Simulation summary

monoclinic B3NPAs (Cm, monoclinic), neutral B antisite on the As site (BAs), 24-atom cell, from the pure elements
functional: r2SCAN
formation energy: 0.42 eV

Nb10Ga3Sn3 (P1), neutral Nb vacancy (site 5 of 6), 32-atom cell, from the pure elements
functional: optB88-vdW
remark: doubtful: it includes the strain energy of another functional's geometry
formation energy: 1.37 eV

tetragonal intermetallic BaAuIn3 (I4mm, tetragonal), neutral Au antisite on the In site (AuIn) (5-fold site), 25-atom cell, from the pure elements
functional: r2SCAN
formation energy: -0.09 eV

tetragonal CrPt6Sb (chromium platinum antimonide) (P4/mmm, tetragonal), neutral Cr antisite on the Sb site (CrSb), 32-atom cell, from the pure elements
functional: TM
remark: doubtful: it includes the strain energy of another functional's geometry
formation energy: -0.01 eV

tetragonal SrCaTi2O6 (strontium calcium titanium oxide) (I-42m, tetragonal), neutral O vacancy defect (VO) (site 2 of 2), 40-atom cell, from the pure elements
functional: r2SCAN
formation energy: 5.96 eV

LaHfP2 (R-3m), neutral La vacancy, 28-atom cell, from the pure elements
functional: r2SCAN
formation energy: 4.02 eV

triclinic Sc3Si5 (scandium silicide) (P1, triclinic), neutral Si vacancy defect (VSi) (3-fold site), 32-atom cell, Si-rich
functional: HSE06
remark: doubtful: it includes the strain energy of another functional's geometry
formation energy: 1.38 eV

monoclinic TaW3S5Se3 (Pm, monoclinic), neutral S vacancy defect (VS) (site 2 of 5), 24-atom cell, from the pure elements
functional: r2SCAN+D3(BJ)
formation energy: 3.88 eV

orthorhombic yttrium fluoroselenide (Pnma, orthorhombic), neutral Se vacancy defect (VSe), 24-atom cell, from the pure elements
functional: MACE-MPA-0+D3(BJ) (machine-learned potential)
formation energy: 4.35 eV

Mg4La2PdAu (Amm2), neutral Mg vacancy (next to 2 Au, 5 La, 4 Mg and 1 Pd), 32-atom cell, from the pure elements
functional: SevenNet-l3i5 (machine-learned potential)
formation energy: 1.05 eV

orthorhombic ZrNiSi (zirconium nickel silicide) (Pnma, orthorhombic), neutral Si vacancy defect (VSi), 24-atom cell, from the pure elements
functional: HSE06
remark: doubtful: it includes the strain energy of another functional's geometry
formation energy: 3.94 eV

Sc2S3 (C2/c), neutral O interstitial, 30-atom cell, Sc-rich
functional: HSE06
remark: doubtful: it includes the strain energy of another functional's geometry
formation energy: -0.82 eV